Calculated properties

Task: estimate the SevenNet-0 (machine-learned potential) result for NiCo3SiGe (No. 156).
Answer: formation energy -0.34 eV/atom

Task: estimate the r2SCAN meta-GGA result for Ta2ZrHfO8 (No. 6).
Answer: formation energy -3.22 eV/atom

Q: What does DFT (PBEsol) give for CuCo2Li3O6 (No. 12)?
A: The formation energy is -1.44 eV/atom.

Task: estimate the MACE-MPA-0 (machine-learned potential) result for Ni2MgP (No. 62).
Answer: formation energy -0.57 eV/atom